Calculations on the initial uptake of tricarbonyl(2,3-dimethylbutadiene)ruthenium with no inhibitor on TiN(111), with a full layer of NH in the places of the next N versus methylated amorphous SiO2 (a model of SiOCH), with 2.8 Si-CH3 and 1.4 OH per nm² (precursor at 10 Pa) with transition-state theory on optB88-vdW//r2SCAN+rVV10 (no better than guessing on published processes) (remark: r2SCAN+rVV10 missed its lab check on sticking probabilities; first steps on ideal surfaces, not a film's selectivity; one patch of a glass that a learned potential made; the limits are for a further step that takes 1 s or no time; the slab may have a lower form; this approach missed its lab check on selectivity; uptake on NH-covered TiN may be too low; uptake on SiOCH may be too low) yield a lower limit of log10 of the uptake rate on NH-covered TiN over that on SiOCH (150 °C) of -12.3, a lower limit of log10 of the uptake rate on NH-covered TiN over that on SiOCH (250 °C) of -11.9, a lower limit of log10 of the uptake rate on NH-covered TiN over that on SiOCH (350 °C) of -11.7, a upper limit of log10 of the uptake rate on NH-covered TiN over that on SiOCH (150 °C) of -2.5, a upper limit of log10 of the uptake rate on NH-covered TiN over that on SiOCH (250 °C) of 0.3 and a upper limit of log10 of the uptake rate on NH-covered TiN over that on SiOCH (350 °C) of 1.7.